We ran PBE+D3(BJ) on NbSnS2Se2 [P2/m] and found that its formation energy from the elements is -0.64 eV per atom.

We ran SevenNet-l3i5 (machine-learned potential) on Mn3Ir [P63/mmc] and found that its average volume per atom is 11.8 Å³/atom.